Calculated properties

r2SCAN+rVV10 run on I-covered Nb(110) at a coverage of 4.3 I atoms/nm², starting from the clean surface, surface area of 0.92 nm² per cell (remark: from a provisional projection) finished: ICOHP_avg,before of retained Nb–Nb back bonds for surface Nb that ends up bonded to 1 added I = -2.13 eV, bond-averaged ICOHP for intact back bonds from surface Nb with 1 added I to neighboring Nb, after modification = -2.12 eV